tetragonal Na₃WO₄ [#121] by DFT (LDA) (remark: doubtful: it includes the strain energy of another functional's geometry) => formation energy from the elements -2.10 eV atom⁻¹
In3GaAl3As7 [R3m] by BEEF-vdW (remark: doubtful: it includes the strain energy of another functional's geometry) => formation energy from the elements -0.31 eV atom⁻¹
monoclinic TiRh₂Al₅ [#8] by PET-OMAD-S (machine-learned potential) => formation energy from the elements -0.53 eV atom⁻¹
Nb2GeAs3 [P-4m2] by SG4 => formation energy from the elements -0.52 eV atom⁻¹
monoclinic C₇H₅ClO₂ [#4] by rVV10 (remark: doubtful: the cell isn't fully relaxed) => formation energy from the elements -0.32 eV atom⁻¹
hexagonal Zr₄LiC₂Bi [#187] by SOGGA (remark: doubtful: it includes the strain energy of another functional's geometry) => formation energy from the elements -0.55 eV atom⁻¹
trigonal Zn₂Al₂S₂Se₃ [#164] by DFT-r2SCAN (remark: doubtful: it includes the strain energy of another functional's geometry) => formation energy from the elements -0.90 eV atom⁻¹
rhombohedral Ni₃N₂ [#167] by DFT-r2SCAN => formation energy from the elements 0.42 eV atom⁻¹